At the HSE06 level, ZnInTlSiTe4 (I222, #23) (remark: doubtful: the cell and its end members may not have kept one structure) shows a formation energy referenced to the I-42m phases of Tl2ZnSiTe4 and In2ZnSiTe4 of 1.252 meV per atom.